Calculated properties

With rev-vdW-DF2//PBE0-D3(BJ), we obtain for the gas-phase reaction HN(CH3)2 → CH3NHCH2 + H (remark: not checked against measurements) a 298 K enthalpy of reaction of 374.5 kJ mol⁻¹.